Task: estimate the r2SCAN on HSE06 geometries result for a Mg atom occupying a Si lattice site (MgSi) in low quartz (silicon(IV) oxide) (charge -1, spin 1/2, about C1 symmetry, nucleus: O with 2 Si at 1.61 to 1.62 Å, 2.58 Å from the atom with the most spin) (remark: HSE06, which gave the structure, may spread the hole too far; in a test radical the isotropic part was over 25% off the all-electron value).
Answer: ¹⁷O isotropic hyperfine coupling constant -4.43 MHz and oxygen-17 anisotropic hyperfine constant b, defined by A∥ = a + 2b -9.97 MHz

Task: estimate the r2SCAN on HSE06 geometries result for Ni on Hf's site in monoclinic HfO2 in P21/c (charge +2, spin 1, about C1 symmetry, nucleus: O with 1 Ni at 1.94 Å and 2 Hf at 2.33 to 2.48 Å, with the most spin) (remark: a lower, rearranged state exists; in a test radical the isotropic part was over 25% off the all-electron value).
Answer: ¹⁷O isotropic hyperfine coupling constant -55.0 MHz and oxygen-17 anisotropic hyperfine constant b, defined by A∥ = a + 2b -57.5 MHz